[WC] Cm₃CdO₄ [Pm3̄m, #221] (remark: not the ground state; doubtful: it includes the strain energy of another functional's geometry): mixing energy relative to CmO and CdO in the Fm3̄m structure = 34.52 meV per atom